{"compound": "K2AsOF5", "space_group": "I4mm", "method": "DFT (r2SCAN)", "modulus of rigidity (Hill average) [GPa]": 10.71, "E_VRH [GPa]": 27.85, "elastic tensor component C11 [GPa]": 41.16, "elastic tensor component C12 [GPa]": 14.44, "elastic tensor component C13 [GPa]": 16.03, "elastic tensor component C33 [GPa]": 33.82}
{"compound": "Ta5GaB2", "space_group": "Fmmm", "system": "carbon replacing boron, on 1 of 8 sublattice sites", "method": "hybrid DFT (HSE06)", "D(E) averaged from about 0.4 eV below to about 0.4 eV above EF [states/eV per atom]": 0.315}
{"compound": "GaAl3B4CN7", "space_group": "P1", "system": "middle pair", "method": "TM", "remark": "doubtful: it includes the strain energy of another functional's geometry", "defect–defect interaction energy (negative if attractive) [eV]": -3.845}
{"compound": "BaFe2Al9", "space_group": "P6/mmm", "system": "platinum replacing iron, on 1 of 4 sublattice sites", "method": "LAK", "D(E) averaged from about 0.4 eV below to about 0.4 eV above EF [states/eV per atom]": 0.410}